Simulation summary

## gaseous Ru(CO)3(PF3)⁺, doublet, cation of: tricarbonyl(trifluorophosphine)ruthenium
ωB97X-D3(BJ) results
zero-point vibrational energy: 0.988 eV

## gaseous GeH3(NMe2), name: (dimethylamino)germane
ωB97X-D3(BJ) results
zero-point vibrational energy: 2.887 eV

## gaseous ReCl⁻, sextet, anion of: rhenium monochloride
ωB97X-D3(BJ) results
zero-point vibrational energy: 0.014 eV
harmonic vibrational frequency: 227 cm-1

## gaseous CrO2Br, name: bromodioxochromium
ωB97X-D3(BJ) results
zero-point vibrational energy: 0.195 eV

## gaseous Hf(MeCp)2Me(OMe)⁺, doublet, cation of: methoxo(methyl)bis(methylcyclopentadienyl)hafnium
ωB97X-D3(BJ) results
zero-point vibrational energy: 8.202 eV

## gaseous Sn(OtBu)⁻, triplet, anion of: (tert-butoxo)tin
ωB97X-D3(BJ) results
zero-point vibrational energy: 3.387 eV

## gaseous Ti(C5Me5)(OMe)2⁻, singlet, anion of: dimethoxo(pentamethylcyclopentadienyl)titanium
ωB97X-D3(BJ) results
remark: a ground state's spin is unsure; more diffuse functions might bind the anion more; the ion is at best metastable
zero-point vibrational energy: 8.265 eV

## gaseous GaMe2(GeH3)⁺, doublet, cation of: (germyl)dimethylgallium
ωB97X-D3(BJ) results
zero-point vibrational energy: 2.570 eV

## gaseous CoCp(CO)⁻, doublet, anion of: carbonyl(cyclopentadienyl)cobalt
ωB97X-D3(BJ) results
zero-point vibrational energy: 2.449 eV

## gaseous FeF2(CO)⁺, sextet, cation of: carbonyldifluoroiron
ωB97X-D3(BJ) results
zero-point vibrational energy: 0.312 eV
harmonic wavenumber of the lowest-frequency vibration: 49 cm-1
max. harmonic vib. freq.: 2387 cm-1

## gaseous MoMeF⁻, sextet, anion of: fluoro(methyl)molybdenum
ωB97X-D3(BJ) results
remark: a ground state's spin is unsure
zero-point vibrational energy: 0.930 eV
harmonic wavenumber of the lowest-frequency vibration: 74 cm-1
max. harmonic vib. freq.: 2998 cm-1

## gaseous CaH2⁻, doublet, anion of: calcium dihydride
ωB97X-D3(BJ) results
zero-point vibrational energy: 0.164 eV

## gaseous GeMe3(StBu)⁺, doublet, cation of: (tert-butanethiolato)trimethylgermane
ωB97X-D3(BJ) results
zero-point vibrational energy: 6.404 eV

## gaseous Ru(iPrCp)2⁺, doublet, cation of: bis(isopropylcyclopentadienyl)ruthenium
ωB97X-D3(BJ) results
zero-point vibrational energy: 9.303 eV

## gaseous PbF2, name: lead difluoride
ωB97X-D3(BJ) results
zero-point vibrational energy: 0.077 eV

## gaseous Mn(allyl)⁺, sextet, cation of: (allyl)manganese
ωB97X-D3(BJ) results
zero-point vibrational energy: 1.882 eV

## gaseous Si(OSiH3)⁺, singlet, cation of: (siloxo)silicon
ωB97X-D3(BJ) results
zero-point vibrational energy: 0.827 eV
harmonic wavenumber of the lowest-frequency vibration: 136 cm-1
max. harmonic vib. freq.: 2350 cm-1

## gaseous SnMe3(SMe)⁺, doublet, cation of: (methanethiolato)trimethyltin
ωB97X-D3(BJ) results
zero-point vibrational energy: 4.013 eV

## gaseous BMeBr2, name: dibromo(methyl)borane
ωB97X-D3(BJ) results
zero-point vibrational energy: 1.151 eV
harmonic wavenumber of the lowest-frequency vibration: 51 cm-1
max. harmonic vib. freq.: 3167 cm-1

## gaseous Ru(CO)3(PMe3)⁻, doublet, anion of: tricarbonyl(trimethylphosphine)ruthenium
ωB97X-D3(BJ) results
zero-point vibrational energy: 3.786 eV

## gaseous MeC≡CMe, name: 2-butyne
ωB97X-D3(BJ) results
zero-point vibrational energy: 2.314 eV

## gaseous Co(CO)3⁺, triplet, cation of: tricarbonylcobalt
ωB97X-D3(BJ) results
zero-point vibrational energy: 0.620 eV
harmonic wavenumber of the lowest-frequency vibration: 68 cm-1
max. harmonic vib. freq.: 2325 cm-1

## gaseous Zn(CH2SiMe3)Cl⁻, doublet, anion of: chloro(trimethylsilylmethyl)zinc
ωB97X-D3(BJ) results
zero-point vibrational energy: 3.746 eV

## gaseous Ru(C4H6)(CO)2⁺, doublet, cation of: (butadiene)dicarbonylruthenium
ωB97X-D3(BJ) results
zero-point vibrational energy: 2.908 eV